Computed values

β-silicon nitride in P63/m, complex of the hydrogen interstitial and a carbon-for-silicon substitution, net charge 0, electron spin 1/2, roughly Cs local symmetry | DFT-HSE06 (remark: this charge is never the stable one) | net unpaired spin on all carbon atoms combined: 0.61 electrons | net unpaired spin on all hydrogen atoms combined: 0.02 electrons | net unpaired spin on all nitrogen atoms combined: 0.27 electrons | net unpaired spin on all silicon atoms combined: 0.10 electrons
V_O with added H near the a-HfO2/a-InGaZnO4 interface, d_int = 1.0 Å (in a-InGaZnO4, from interface #1) | DFT-r2SCAN (remark: one site in one model; the passivant doesn't stay bonded at the defect; includes a wider rearrangement of the stack; its depth differs with its charge; not checked against measurements) | H binding energy at fixed charge state q = +1 (free-atom reference, positive = bound): 3.71 eV
Rh (rhodium) in Fm-3m, brittle cleavage parallel to the (110) crystallographic plane, interlayer spacing 1.34 Å at the cleavage plane | DFT-r2SCAN (remark: r2SCAN probably overstates the clean faces' magnetism) | max. atomic magnetic moment (rigid opening displacement δ = 1.05 Å): 0.60 μB | max. atomic magnetic moment (rigid opening displacement δ = 1.4 Å): 0.75 μB | max. atomic magnetic moment (rigid opening displacement δ = 1.9 Å): 0.87 μB | max. atomic magnetic moment (rigid opening displacement δ = 2.6 Å): 0.93 μB | max. atomic magnetic moment (rigid opening displacement δ = 3.6 Å): 0.94 μB | maximum local magnetic moment at large rigid separation: 0.94 μB
(101) face of alpha-cristobalite (SiO2) bearing 4.9 silicon-bonded CH3 groups per square nanometer, surface O atom (bonded to 2 Si; 2.8 Å below the surface's top heavy atom; one of 8 alike) | r2SCAN ΔSCF on r2SCAN+rVV10 geometries (remark: its lab check passed, but had no case like this) | O 1s CEBE (vs. vacuum, calibrated to one measured line): 536.84 eV
the gas-phase protolysis BCl3 + CH3OH → BCl2OCH3 + HCl | PW6B95-D3(BJ)//ωB97X-D3(BJ) | enthalpy of reaction at 298 K: -67.4 kJ/mol
CH2/hydroxylated α-Al2O3(0001), bridging OH density 15.3 nm⁻², molecular adsorption, coverage 0.73 nm⁻² | HSE06-D3//r2SCAN+rVV10 (remark: not checked against measurements; at best metastable, as a reacted form is lower in r2SCAN+rVV10) | adsorption energy E_ads (negative = exothermic): -1.52 eV
4H-SiC in P63mc, Ni on Si's site, on the hexagonal site of Si, net spin 2 μB at charge 0 and 3 μB at charge -1 | DD-r2SCAN (remark: such values missed their lab check) | vertical emission energy for recombination of a conduction band electron with the defect in charge state 0: 2.27 eV | E_opt (vertical), electron photoionization to the conduction band from charge -1: 2.81 eV | vertical optical emission energy, defect to valence band, charge -1 before capture: 0.70 eV | vertical optical ionization energy, hole to the valence band, initial charge state 0: 1.24 eV
substitutional defect In_Sn in an unsupported SnO sheet one monolayer thick | rev-vdW-DF2 (remark: such values missed their lab check) | (1+/0) charge transition level above the VBM: 0.24 eV | (1+/0) charge transition level below the CBM: 2.81 eV | absolute (+1/0) transition level (vacuum level = 0): -5.35 eV | (0/1-) charge transition level above the VBM: 1.21 eV | (0/1-) charge transition level below the CBM: 1.84 eV | absolute (0/-1) transition level (vacuum level = 0): -4.37 eV
the aqueous cleavage of the Si-O bond of SiH3-OSiH3 (a cluster model of hydrogen silsesquioxane) by water, 3 further explicit waters, in pure water, associative path | ωB97M-V/C-PCM//B3LYP-D4 (remark: this method missed its lab check; in ωB97M-V/SMD it lies below a neighboring minimum, so is no barrier from that side) | Gibbs energy change at 25 °C on going from the separated reactants to transition state 1 (Si-O formation accompanied by 2 H transfers): 95.3 kJ/mol | free energy at 25 °C of the transition state TS2 for Si–O cleavage with 2-fold H transfer relative to the reactants at infinite separation: 94.4 kJ/mol
surface reaction Mo(NH3)(PF3)2(ads) → Mo(NH2)(PF3)2(ads) + H(ads) on the Mo/N-terminated (001) plane of β-Mo2N | harmonic transition-state theory on rev-vdW-DF2 (remark: this method missed its lab check on barriers) | log₁₀ of the forward rate constant kf (s⁻¹) at 200 °C: 4.7 | log₁₀ of the forward rate constant kf (s⁻¹) at 300 °C: 6.1 | log₁₀ of the forward rate constant kf (s⁻¹) at 400 °C: 7.1 | log₁₀(k_−1/s⁻¹), reverse step, per site with θ = 1 for each reacting adsorbate, T = 300 °C: 0.3
monoclinic hafnium oxide, complex of the hydrogen interstitial and a sulfur-for-oxygen substitution, charge +1, on the O site with 3 Hf at 2.04 to 2.14 Å, atom: Hf with 6 O at 2.04 to 2.27 Å and 1 S at 2.57 Å, 2.6 Å from the defect | r2SCAN ΔSCF (remark: such values missed their lab check, which had only other elements; the frozen core may make Hf's shifts 10 to 20% too large) | Hf 4f binding energy shift with respect to the pristine bulk: 0.16 eV | initial-state component of the hafnium 4f XPS chemical shift, referenced to the defect-free host: 0.31 eV | final-state contribution to the Hf 4f core-level shift relative to the perfect crystal: -0.15 eV
an O vacancy near the interface of amorphous Al2O3 on amorphous InGaZnO4, 0.4 Å into the amorphous Al2O3 from interface 2, total charge +2, reaction: H in the O vacancy + H on a nearby anion → the vacancy + H2 | DFT-r2SCAN (remark: one path at one site in one model; only H's modes are counted, with one too many at the saddle; not checked against measurements) | ΔE_ZPE‡ (forward, H): -0.125 eV | zero-point energy of the transition state minus that of the reactant state, with deuterium: -0.088 eV | change in reverse barrier height due to zero-point energy, H case: -0.021 eV | zero-point vibrational energy correction to the reverse activation barrier, deuterium isotope: -0.015 eV | zero-point energy of the products minus that of the reactants, with hydrogen: -0.103 eV | zero-point energy contribution to ΔE of reaction, with deuterium: -0.073 eV
OH-covered Cu2O(100) (5.6 bridging OH per nm²), a model for native Cu oxide, reaction O-H* + Ru(tmm)(CO)3 → O-Ru(CO)3(tmm·H)* (Ru(tmm)(CO)3 = tricarbonyl(trimethylenemethane)ruthenium) at a full inhibitor layer of aniline (bound by aniline + OH* → C6H6N* + H2O; 4.2 per nm²), less one molecule per cell,, cell footprint 1.43 nm² | rev-vdW-DF2//r2SCAN+rVV10 (remark: not checked against measurements) | adsorbed-product state energy with respect to the isolated reactants: 0.80 eV
bare W(110), HfI4 adsorbed on a full inhibitor layer of butylphosphonic acid (bound by BuPO3H2 → PC4H10O3* + ½ H2; 5.4 per nm²), less one molecule per cell,, 1.48 nm² cell | r2SCAN+rVV10 (remark: the reference layer relaxed to a lower form) | shortest distance from the molecule's I to an inhibitor's H: 3.13 Å | Δz of the precursor's Hf from the undisturbed layer's top heavy atom, positive above it: 2.9 Å | sum of the Bader net atomic charges over the adsorbed molecule: -0.21 e
the gas-phase reaction WHCl4 → WCl3 + HCl | PBE0-D3(BJ) (remark: not checked against measurements) | reaction enthalpy at 298 K: 128.7 kJ/mol | ΔS(298 K, 1 bar) for the reaction: 141 J/(mol K)
thermal atomic layer deposition of CoSi2 from Co2(CO)8, followed by SiH4 and then H2, on the Si-terminated CoSi2(111) surface, doses: 10 Pa for 2 s then 100 Pa for 10 s then 100 Pa for 10 s, with 5 s purges | a mean-field microkinetic model on RPBE//rev-vdW-DF2 (worse than guessing on published processes) (remark: this model missed its lab check; growth from the precursor alone may be false; the model has no sink for the precursor's carbon, so any that stays limits growth; unlimited, CVD-like growth from an endless supply of gas) | net number of Co atoms deposited per unit area per cycle at 400 °C: 8.4 atoms/nm² | net number of Si atoms deposited per unit area per cycle at 400 °C: 17 atoms/nm²
AlClI* on Al-terminated Al3Ta(110) | RPBE//rev-vdW-DF2 (remark: the same calculation in rev-vdW-DF2 missed its lab check) | formation energy (reference phases: Al(s), HCl(g), HI(g), H2(g)): -2.63 eV
bare Cu(111) slab, C atom (bonded to 2 F and C, and to Cu of the surface; one of 2 alike) of intact adsorbed hexafluorobutadiene, coverage 1.14 × 10¹⁴ cm⁻² | r2SCAN on r2SCAN+rVV10 geometries | Q_Bader of C (ground state): 1.04 e | q_Bader(C) with the core hole (hole charge included): 0.25 e | number of electrons gained by the adsorbate on core-hole formation from Bader analysis, which overestimates the charge transfer: 0.77
oxidation of the Si–Si bond in the silicon cluster model Si(SiH3)(OH)2–SiH3 by aqueous peracetic acid, extra explicit H2O: 3, etchant: 1 mol/L, reaction type: multistep oxidation | ωB97M-V/SMD//B3LYP-D4 (remark: this method missed its lab check) | electronic part (gas phase) of the Gibbs activation barrier at 25 °C: 19.4 kJ/mol | continuum solvation contribution to the Gibbs energy of activation at 25 °C: 0.3 kJ/mol | vibrational zero-point term in the activation Gibbs energy at T = 25 °C: 4.5 kJ/mol | ΔH_therm contribution to ΔG‡(25 °C): 0.4 kJ/mol | −TΔ‡S (25 °C): 51.6 kJ/mol
bare Si(100) with tilted surface dimers in a p(2×2) arrangement, etch step (*Si)2(*SiBr)SiBr → the surface without it + SiBr2(g) (SiBr2 leaving, with its neighbour's Br; once the site has reacted with 1 Br2), simulation cell with a 1.18 nm² cross-section parallel to the surface | HSE06-D3(BJ)//r2SCAN+rVV10 (remark: not checked against measurements; for the first to leave a perfect terrace; it's only for a move to another site) | ΔE_rxn (to adsorbed products): 3.03 eV
wurtzite zinc oxide, complex of a sodium-for-zinc substitution and an aluminum-for-zinc substitution, charge state 0 | DFT-r2SCAN | Bader partial charge q on one zinc atom lying 3.6 Å from the defect center: 1.27 e | mean QTAIM charge q(Zn) of 2 atoms 4.2 Å from the centre of the defect: 1.27 e | mean QTAIM charge q(Zn) of 3 atoms 4.3 Å from the centre of the defect: 1.27 e
an adlayer of N(CH3)2 on N/Ti-terminated TiN(100), 1.07 nm² cell | rev-vdW-DF2 | work function at a coverage of 3.7 per nm²: 3.37 eV | average net Bader charge on each adsorbate at 3.7 nm^-2: -0.48 e | work function at a coverage of 4.7 per nm²: 3.34 eV | average net Bader charge on each adsorbate at 4.7 nm^-2: -0.47 e | work function at a coverage of 5.6 per nm²: 3.21 eV | average net Bader charge on each adsorbate at 5.6 nm^-2: -0.47 e
cubic aluminum arsenide, tantalum-for-aluminum substitution, neutral defect with 2 unpaired electrons, concentration 1 × 10²⁰ cm⁻³ | r2SCAN + T-matrix and Boltzmann transport (remark: this method missed its lab check; leaves out scattering by the defect's spin or reorientation) | reduction in lattice thermal conductivity at 300 K: 69 % | Δ(1/κ) at 300 K: 23 m K/kW
dissociation of adsorbed (CH3)3CNH2 into (CH3)3CNH* and H* on Si-terminated Mo3Si(110) | RPBE//rev-vdW-DF2 | activation energy from the adsorbed reactant: 1.37 eV | TS energy vs. gas-phase reactant: 1.07 eV